DFT results

CH3CH2OH on clean Re(0001), undissociated, 0.95 molecules/nm² by vdW-DF2 -> shortest bond from adsorbate O to surface Re 2.46 Å
a-InGaZnO (In:Ga:Zn = 1:1:2), O atom (bonded to 3 In and 1 Zn; 3.97 Å from the defect) at interstitial H (charge -1; as H on metal; nearest metals Ga at 1.7 Å, In at 1.9 Å, Zn at 2.8 Å, Zn at 2.9 Å and Zn at 3.2 Å) by LAK on r²SCAN geometries (remark: such values missed their lab check; a learned potential made the glass; usually not the lowest form at this charge) -> quadrupole coupling C_Q of ¹⁷O -1.79 MHz
gallium zinc oxide (amorphous, 2 Ga per 1 Zn), O atom (bonded to 2 Ga and 1 Zn at 1.82 to 1.93 Å), undefected host, quenched structure no. 6 by LAK on r²SCAN geometries (remark: such values missed their lab check; a learned potential made the glass) -> quadrupole coupling C_Q of ¹⁷O 3.33 MHz
baddeleyite-type hafnium dioxide, tungsten at an interstitial site (W_i), spin magnetic moments of 0 and 1 μB in charge states 0 and -1, respectively by HSE06 + one-dimensional multiphonon theory (remark: the spin is unsure; a lower electronic state was found; the carrier changes its orbital on the way; from an extrapolated curve; such values missed their lab check badly, and real capture can be far faster) -> direct multiphonon capture cross-section at 300 K (electron capture at charge 0) 1.3e-17 cm², direct multiphonon capture cross-section at 150 K (electron capture at charge 0) 1.5e-19 cm², direct multiphonon capture cross-section at 450 K (electron capture at charge 0) 7e-17 cm², direct multiphonon capture coefficient at 300 K (electron capture at charge 0) 1.2e-10 cm³/s, activation energy of the capture cross-section near 300 K (electron capture at charge 0) 0.13 eV
OH-covered β-Ga2O3(010) (terminal hydroxyl density 5.8 nm⁻², bridging hydroxyl density 5.8 nm⁻²), C atom (in C2H6GaO; bonded to 2 H, C and Ga) of the adsorbed product of the step O-GaEt2* + H2O → O-GaEt(OH)* + C2H6 (earlier: GaEt3 binds at O-H and loses Et as C2H6), adsorbate coverage of 0.73 per nm² by r²SCAN+rVV10 (remark: the product may have lower forms) -> bond length C-H 1.09 Å, bond length C-C 1.53 Å, bond length C-Ga 1.95 Å, height above the adsorbate-free surface's top heavy atom 1.6 Å
H interstitial in an amorphous In-Ge mixed oxide (In:Ge = 5:1 by moles of metal), number of atoms: 155, sample index: 1 by r2SCAN (remark: a learned potential made the glass; not checked against measurements) -> mean energy over all O sites, relative to the most stable form found (charge +1) 0.51 eV, standard deviation of the energy over all O sites (charge +1) 0.29 eV
zinc-blende InP [F-43m], O on P's site next to Si on In's site, charge +2, atom: Si with 1 O at 1.63 Å and 3 P at 2.30 to 2.35 Å, part of the defect by PBEsol ΔSCF on r²SCAN geometries (remark: such values missed their lab check; one k-point can split like atoms by about 0.3 eV; the frozen core may make Si's shifts 10 to 20% too large) -> core-level Si 2p binding-energy shift (relative to Si on In's site at charge +1) 0.25 eV
quartz (silicon dioxide) [#154], pair made of substitutional phosphorus on the silicon site and substitutional carbon on the oxygen site (PSi–CO), global-minimum configuration found for each charge state by DD-r²SCAN (remark: not checked against measurements) -> transition level above valence band (+1/0) 5.08 eV, pressure coefficient of the transition level's height above the valence band (+1/0) 10 meV/GPa, pressure coefficient of the transition level's depth below the conduction band (+1/0) 119 meV/GPa
Sn diffusion along the Σ7 (21-30)[0001] symmetric tilt grain boundary in hcp Ru by RPBE (remark: the same calculation in r2SCAN missed its lab check) -> migration barrier of the pair of substitutional Sn and a vacancy on Ru sites (along [0001]) 2.31 eV, migration barrier of the pair of substitutional Sn and a vacancy on Ru sites (along [4-510]) 3.22 eV, migration barrier of the Sn interstitial or interstitialcy (along [0001]) 1.83 eV, migration barrier of the Sn interstitial or interstitialcy (along [4-510]) 3.08 eV
HfSiO4 [I41/amd], vanadium (V, which isn't a vacancy) on Hf's site, charge -1, spin 1, about Cs symmetry, nucleus: V with 7 O at 2.01 to 2.28 Å, part of the defect and with the most spin by HSE06 (remark: transition-metal guests' couplings missed their lab check; the orbital term is left out, and may be large) -> principal ⁵¹V hyperfine value (smallest in size) -81.4 MHz, principal ⁵¹V hyperfine value (middle in size) -183 MHz, principal ⁵¹V hyperfine value (largest in size) -192 MHz, core-polarization part of the isotropic ⁵¹V hyperfine coupling -244 MHz
C [Fd-3m], Al on C's site next to a vacancy of C, net spin 0 μB at charge +1 and 1 μB at charge 0 by HISS (remark: such barriers missed their lab check, and real ones can be far lower) -> Marcus capture barrier (hole capture at charge 0) 0.34 eV
amorphous In-Ga-Zn oxide (In:Ga:Zn = 3:2:1), O atom (bonded to 3 In and 1 Zn at 2.03 to 2.21 Å), defect-free, quenched sample 3 by LAK on r²SCAN geometries (remark: such values missed their lab check; a learned potential made the glass) -> quadrupole coupling C_Q of ¹⁷O -2.72 MHz
bare 4H-polytype SiC(11-20), Hf atom (bonded to 4 N, and to C of the surface) of intact adsorbed Hf(NMe2)4, adsorbate coverage of 0.93 per nm² by HSE06 ΔSCF on r²SCAN+rVV10 geometries (remark: its lab check passed, but had no case like this; partly dissociated, with a bond stretched by over 18%; its calibration, in a metal, may not carry over; less sure, as electrons probably drifted into a level that the hole pulls down; less sure for a transition metal in a compound) -> core-level Hf 4f7/2 binding energy (from the vacuum level of the adsorbate-free surface, calibrated to one measured line) 22.37 eV
clean (110) surface of molybdenum, one impact of a neutral 50 eV Ar atom, normal incidence, impact parameter 0.87 Å to a topmost Mo and 0.84 Å to a second Mo 2.1 Å below the top, T = 0 K by r²SCAN+rVV10 on r²SCAN geometries (remark: not checked against measurements; one trajectory, not a mean) -> lasting energy change (of the relaxed slab and whatever left it, at rest, over the untouched slab and the free projectile) 3.07 eV
zirconium orthosilicate [#141], pair made of a silicon-site vacancy and substitutional phosphorus on the silicon site (VSi–PSi), charge 0, Cs symmetry, local vibrational mode: the highest of 2, mainly a stretch of O-O by RPBE at r²SCAN's lattice (remark: its lab check passed, but had no case like this) -> harmonic wavenumber 1183 cm-1
a-InGaZnO (In:Ga:Zn = 2:1:3), O atom (bonded to 2 In, 1 Ga and 1 Zn; 2.88 Å from the defect) at interstitial H (charge -1; as H on metal; nearest metals Ga at 1.6 Å, In at 2.1 Å, In at 2.9 Å, Zn at 3.4 Å and Ga at 3.7 Å) by LAK on r²SCAN geometries (remark: such values missed their lab check; a learned potential made the glass; usually not the lowest form at this charge; includes a lasting rearrangement of the glass) -> quadrupole coupling C_Q of ¹⁷O -2.34 MHz